crystal  method  remark  formation energy of the Mo vacancy [eV]  formation energy of the Mo self-interstitial [eV]
Mo self-diffusion along the Σ11 (332)[1-10] symmetric tilt grain boundary in bcc Mo  RPBE  the same calculation in r2SCAN missed its lab check  1.72  2.17